crystal & case & functional & remark & ²⁹Si isotropic hyperfine coupling constant [MHz] & anisotropic HF interaction constant b for ²⁹Si (defined by A∥ = a + 2b) [MHz] \\
\hline
c-Si & pair made of an interstitial hydrogen atom and a substitutional platinum dopant, charge 0, spin 1/2, about Cs symmetry, nucleus: Si with 4 Si at 2.35 to 2.36 Å, 5.94 Å from the atom with the most spin, mean of 2 alike & hybrid DFT (HSE06) & the isotropic part lacks core polarization & -20.7 & -4.39 \\